Simulation summary

Compound, Symmetry, Case, Theory, Volume per atom [A^3/atom]
AuGaP2Se6, "P-31c, No. 163", -, HSE06+D3, 23.8
Sr2ZrPt3Sb4, "P-4m2, No. 115", -1.2% biaxial strain in the (001) plane, LDA+SOC, 23.0